First-principles data

- KB4CN3 [Pmm2], neutral N vacancy, N-rich: r2SCAN formation energy E$_f$ 7.07 eV
- CeTh3O8 [Pm-3m], neutral Ce vacancy, Ce-rich: r2SCAN formation energy E$_f$ 16.45 eV
- ZnSnP2 [Cm], neutral Zn vacancy, Zn-rich: r2SCAN formation energy E$_f$ 3.19 eV
- Zr$_7$SnO$_{16}$ [No. 2], V$_{\mathrm{O}}^{×}$ center, O-rich growth conditions: r2SCAN formation energy E$_f$ 4.46 eV
- FeGa(AsO4)2 [C2/m], neutral O vacancy, O-rich: r²SCAN+U formation energy E$_f$ 2.29 eV
- VBO$_4$ [No. 141], Vac$_{\mathrm{V}}^{×}$ center, V-rich growth conditions: r2SCAN formation energy E$_f$ 13.76 eV
- TlAgMgCdSe$_4$ [No. 82], V$_{\mathrm{Tl}}^{×}$ center, Tl-rich growth conditions: r2SCAN formation energy E$_f$ 3.69 eV
- Nb$_2$BN [No. 63], V$_{\mathrm{N}}^{×}$ center, N-rich growth conditions: r2SCAN formation energy E$_f$ 2.82 eV
- Sr$_2$PbHfSi$_2$O$_{10}$ [No. 2], V$_{\mathrm{O}}^{×}$ center, O-rich growth conditions: r2SCAN formation energy E$_f$ 1.93 eV
- NaBe$_2$BO$_4$ [No. 121], V$_{\mathrm{O}}^{×}$ center, O-rich growth conditions: r2SCAN formation energy E$_f$ 6.43 eV
- TlSr2ScV2O10 [P-1], neutral O vacancy, O-rich: r2SCAN formation energy E$_f$ 1.93 eV
- Gd$_2$HfO$_5$ [No. 63], V$_{\mathrm{Hf}}^{×}$ center, Hf-rich growth conditions: r2SCAN formation energy E$_f$ 15.66 eV
- TiNiPt$_2$ [No. 123], V$_{\mathrm{Ni}}^{×}$ center, Ni-rich growth conditions: r2SCAN formation energy E$_f$ 1.52 eV
- WAs$_2$O$_7$ [No. 14], V$_{\mathrm{O}}^{×}$ center, O-rich growth conditions: r2SCAN formation energy E$_f$ 1.29 eV
- NiRu [No. 59], V$_{\mathrm{Ni}}^{×}$ center, Ni-rich growth conditions: r2SCAN formation energy E$_f$ 1.70 eV
- NdB$_3$C$_3$ [No. 223], V$_{\mathrm{B}}^{×}$ center, B-rich growth conditions: r2SCAN formation energy E$_f$ -0.65 eV
- Gd2MnN3 [Immm], neutral N vacancy, N-rich: r2SCAN formation energy E$_f$ 1.26 eV
- SnMo6S8 [R-3], neutral S vacancy, S-rich: r2SCAN formation energy E$_f$ 2.74 eV
- Ba$_2$NiIrO$_6$ [No. 139], V$_{\mathrm{O}}^{×}$ center, O-rich growth conditions: r²SCAN+U formation energy E$_f$ 2.09 eV
- Li$_2$CdSnTe$_4$ [No. 121], V$_{\mathrm{Cd}}^{×}$ center, Cd-rich growth conditions: r²SCAN+rVV10 formation energy E$_f$ 2.72 eV
- ZrCuGa [F-43m], neutral Cu vacancy, Cu-rich: r2SCAN formation energy E$_f$ 1.36 eV
- Be$_7$C$_2$N$_2$ [No. 51], V$_{\mathrm{N}}^{×}$ center, N-rich growth conditions: r2SCAN formation energy E$_f$ 5.26 eV
- indium orthoarsenate (InAsO$_4$) [No. 152], V$_{\mathrm{O}}^{×}$ center, O-rich growth conditions: HSE06 formation energy E$_f$ 2.43 eV
- NaCaMg$_4$Cr$_4$Si$_5$O$_{20}$(AsO$_4$) [No. 120], V$_{\mathrm{O}}^{×}$ center, O-rich growth conditions: r²SCAN+U formation energy E$_f$ 3.01 eV
- Si$_3$B$_2$N$_6$ [No. 217], V$_{\mathrm{N}}^{×}$ center, N-rich growth conditions: r2SCAN formation energy E$_f$ 4.56 eV
- BaAgP [No. 194], V$_{\mathrm{Ag}}^{×}$ center, Ag-rich growth conditions: r²SCAN+rVV10 formation energy E$_f$ 0.26 eV
- Sr$_8$HfIr$_4$Ta$_3$O$_{24}$ [No. 2], V$_{\mathrm{O}}^{×}$ center, O-rich growth conditions: r2SCAN formation energy E$_f$ 4.33 eV
- Hf$_2$Sb [No. 12], V$_{\mathrm{Hf}}^{×}$ center, Hf-rich growth conditions: r2SCAN formation energy E$_f$ 2.06 eV
- PbCd$_2$HfO$_6$ [No. 146], V$_{\mathrm{O}}^{×}$ center, O-rich growth conditions: r2SCAN formation energy E$_f$ 2.11 eV
- double perovskite La$_2$NiOsO$_6$, V$_{\mathrm{O}}^{×}$ center, O-rich growth conditions: r2SCAN formation energy E$_f$ 4.59 eV
- BiInSe$_3$ [No. 160], V$_{\mathrm{Bi}}^{×}$ center, Bi-rich growth conditions: r²SCAN+rVV10 formation energy E$_f$ 2.75 eV
- Sc$_2$AuZn [No. 225], V$_{\mathrm{Zn}}^{×}$ center, Zn-rich growth conditions: r2SCAN formation energy E$_f$ 1.12 eV